| Compound | Symmetry | Functional | Density of electronic states g(E) within roughly 0.4 eV on either side of the Fermi level [states/eV per atom] |
|---|---|---|---|
| TiTaCo2AlNi3 | Pmm2 | GGA-PBEsol | 0.644 |